Formula; Symmetry; Case; Functional; Remark; Result
solute Ge(GeH3)(SiH3)(OH)-GeH3 in liquid H2O; -; bond at the dash intact, prior to any attack; ωB97M-V/SMD//B3LYP-D4; -; "Ge-Ge WBO (bond to leaving group) 0.95; IAO-derived charge of the germanium center 0.42 e; intrinsic atomic orbital (IAO) charge of the departing germanium 0.26 e; E(HOMO) -8.984 eV; energy of the lowest unoccupied molecular orbital (which may be diffuse) 0.911 eV"
gas-phase dissociative ionization e⁻ + thd → (CH3)3CC(O)CHCO + tBu⁺ + 2 e⁻; -; parent molecule: the neutral radical of the 2,2,6,6-tetramethyl-3,5-heptanedionato ligand; B2GP-PLYP-D3(BJ)//ωB97X-D3(BJ); not checked against measurements; thermochemical threshold at 0 K 7.45 eV
hexagonal gallium nitride; -; silicon incorporated on the gallium sublattice neighboring a gallium vacancy defect (SiGa–VGa), charge +1, spin 3/2, about C1 symmetry, nucleus: Ga with 4 N at 1.93 to 1.94 Å, 3.89 Å from the atom with the most spin, mean of 2 alike; HSE; "a state with opposed spins is lower; the ground state is unsure; the isotropic part lacks core polarization"; "⁶⁹Ga principal hyperfine coupling constant (smallest in magnitude) -34.6 MHz; gallium-69 hyperfine parameter along the principal axis of second-strongest coupling -34.8 MHz; ⁶⁹Ga principal hyperfine coupling constant (largest in magnitude) -35.8 MHz"
CsCl-type LaIn; Pm-3m; r2SCAN structure; LAK + Boltzmann transport with a constant relaxation time; "the same calculation in r2SCAN missed its lab check on Hall coefficients for a constant mean free path; the lattice has imaginary phonons at 295 K in one or more functionals; the mean Hall coefficient's sign depends on the scattering that is assumed"; normal Hall coefficient at 295 K (low field, negative for n-type conduction) -12.3 ×10⁻¹⁰ m³/C
amorphous indium gallium zinc oxide with an atomic ratio of In:Ga:Zn = 10:1:1; -; O atom (bonded to 3 In and 1 Zn at 2.11 to 2.18 Å), quenched, defect-free, sample ID 1; r²SCAN with semicore states; "such values missed their lab check; a learned potential made the glass"; nuclear quadrupole coupling constant C_Q of ¹⁷O 1.71 MHz
4H-silicon carbide; -; manganese incorporated on the silicon sublattice (MnSi), 4H polytype, charge -2, spin 5/2, on the hexagonal site of Si, about C3v symmetry, nucleus: Mn with 4 C at 2.06 to 2.07 Å, part of the defect and with the most spin; HSE; not checked against measurements; "C_Q(⁵⁵Mn) 2.64 MHz; η_Q 0.00"
gas-phase reaction AsH2(OMe) → AsH + MeOH; -; -; ωB97M(2)//PBE0-D3(BJ); "not checked against measurements; the products need a change of spin"; ΔH‡ (298 K), one step 213.1 kJ/mol
H/Si(110) at a coverage of one H on every top-layer Si atom; -; etch step (*Si)(*SiH)2SiF + HF(g) + HF(g) → (*SiH)2SiF2 + *SiH + HF(g) (HF breaking the Si-Si back bond, with a second HF as the proton's relay), supercell cross-section 1.25 nm²; transition-state theory on RPBE//r²SCAN+rVV10; r2SCAN+rVV10 missed its lab check on barriers; "log10 of the rate constant in s⁻¹ for passage from the adsorbed state through the TS at 25 °C -19.4; log10 of the rate constant in s⁻¹ for passage from the adsorbed state through the TS at 250 °C -5.6"
reaction Ru(C2H5)Cp(CO)2* → Ru(cyclo[CCHCHCHCH])(C2H5)(CO)2* + H* on Ru(10-15) precovered with 8.9 NH per nm²; -; cell cross-section 1.69 nm^2; optB88-vdW//rev-vdW-DF2; "the same calculation in rev-vdW-DF2 missed its lab check on clean surfaces' barriers; it binds differently on the clean surface"; transition-state destabilization relative to the clean surface, both energies referenced to the gas (positive = less stable) 2.50 eV
adsorbed Au cluster of size n = 5 on Ir(111); -; most stable isomer lying flat on the surface; r²SCAN+rVV10; -; "smallest Au-Au separation within the cluster 2.76 Å; nearest-neighbour distance to surface Ir 2.71 Å; Bader net charge on the supported cluster (positive = electron-deficient) -0.37 e; Hirshfeld net spin population N↑ − N↓ of the cluster 0.0 μB; E_adh (vs. isolated cluster at its as-adsorbed geometry, positive if bound) 9.48 eV"
hydroxylated α-Al2O3(0001) surface with 15.3 bridging OH groups per nm²; -; ordered monolayer of the silanetriol C8H20O3Si (O-H* + R-Si(OH)3 → O-Si(OH)2R* + H2O, R = octyl), 2-molecule cell, 3.41 molecules/nm²; rev-vdW-DF2; "this kind of calculation missed its lab check; such changes were mostly too negative; the silanes aren't cross-linked"; change in work function after coating, taken as the vacuum-level step with band bending neglected 1.55 eV
hydroxylated MgO(111), with 13.1 bridging OH per nm², after adsorbing 8.7 HF per nm²; -; 0.92 nm² cell; r²SCAN+rVV10; a rebuilt layer, which a real surface needn't reach; "average Bader charge on added H atoms coordinated to 1 O 0.62 e; mean H-O bond length for added H bonded to 1 O 0.974 Å"
B2 ruthenium aluminide; Pm-3m; -; rev-vdW-DF2; -; "closest Al–Al separation 2.993 Å; shortest Al-Ru interatomic distance 2.592 Å; closest Ru–Ru separation 2.993 Å"
ordered In0.125Al0.875N; Cm; interstitial tantalum atom (Ta_i), ordered alloy; DD-RSH-CAM; "a lower state may be missing; spin-orbit coupling matters here, and is left out; less sure for a partly filled d or f shell; a charge may not be stable; this method missed its lab check"; "(2+/1+) double donor level above the valence band 3.93 eV; (2+/1+) double donor level below the conduction band 1.29 eV; (1+/0) donor level above the valence band 4.17 eV; (1+/0) donor level below the conduction band 1.05 eV"
O vacancy near the interface of Hf0.5Zr0.5O2/SiO2 on Si(001); -; in a-SiO2, 0.1 Å from the Si(001)/SiO2 interface (top Si face, interface 1), site bonded to 2 Si; HSE; "one site in one model; shallow levels aren't counted"; q for all E_F within the Si band gap 0.00 e
bare C54-TiSi2(001); -; "reaction Ru(EtCp)(NC4H4) → C11H12NRu* + H* (by C-H scission; Ru(EtCp)(NC4H4) = (ethylcyclopentadienyl)(pyrrolyl)ruthenium), 1.57 nm² cell, gas at 10 Pa"; transition-state theory on r²SCAN+rVV10; "this method missed its lab check on sticking probabilities; the adsorbed molecule has a nearly broken bond; the slab has a lower form"; "Arrhenius activation energy E_a with the adsorbed state as initial state, T = 250 °C 0.86 eV; log₁₀ of the Arrhenius prefactor for the surface reaction starting from the adsorbed state, in s⁻¹, at 250 °C 12.7; log10 of the rate constant from the adsorbed state in s⁻¹ at 250 °C 4.5"